Calculated properties

r²SCAN predicts that In3Ga3AsSb5 [Pmm2] has a 589 nm reflectivity of 74.45 %, an optical extinction coefficient at a wavelength of 589 nm of 5.308 and an optical extinction coefficient at a wavelength of 193 nm of 2.240. GGA-PBEsol predicts that ordered Sc2Sn0.5Ge0.5Se [P2/m] has a 589 nm reflectivity of 47.64 %, a 589 nm refractive index of 2.905, an optical extinction coefficient at a wavelength of 589 nm of 2.635, a 193 nm refractive index of 1.417 and an optical extinction coefficient at a wavelength of 193 nm of 1.865. GGA-PBEsol gives MgBi2O6 [P42/mnm] (-1% biaxial strain in the (001) plane) a 589 nm reflectivity of 22.06 %, a 589 nm refractive index of 2.630, an optical extinction coefficient at a wavelength of 589 nm of 0.566, a 193 nm refractive index of 2.197 and an optical extinction coefficient at a wavelength of 193 nm of 0.723. rev-vdW-DF2 predicts that VZr2S3Se3 [R3] has a 589 nm reflectivity of 34.79 %, a 589 nm refractive index of 2.725, an optical extinction coefficient at a wavelength of 589 nm of 1.685, a 193 nm refractive index of 1.530 and an optical extinction coefficient at a wavelength of 193 nm of 1.737. SCAN predicts that YO2 [P42/mnm] has a 589 nm reflectivity of 62.10 %, a 589 nm refractive index of 0.331, an optical extinction coefficient at a wavelength of 589 nm of 1.312, a 193 nm refractive index of 2.032 and an optical extinction coefficient at a wavelength of 193 nm of 0.043. r2SCAN-L gives HfSn2 [Cmcm] (sheared by +4.5% between the [001] and [010] axes) a 589 nm reflectivity of 56.85 %, a 589 nm refractive index of 3.938, an optical extinction coefficient at a wavelength of 589 nm of 3.481, a 193 nm refractive index of 0.857 and an optical extinction coefficient at a wavelength of 193 nm of 2.751. GGA-PBEsol gives BiTiO3 [P63/mmc] a 589 nm reflectivity of 8.678 %, a 589 nm refractive index of 1.416, an optical extinction coefficient at a wavelength of 589 nm of 0.604, a 193 nm refractive index of 1.844 and an optical extinction coefficient at a wavelength of 193 nm of 1.613. GGA-PBEsol predicts that ordered NaZnGe0.5Sn0.5 [P-6m2] has a 589 nm reflectivity of 48.27 %, a 589 nm refractive index of 3.824, an optical extinction coefficient at a wavelength of 589 nm of 2.509, a 193 nm refractive index of 0.502 and an optical extinction coefficient at a wavelength of 193 nm of 1.841.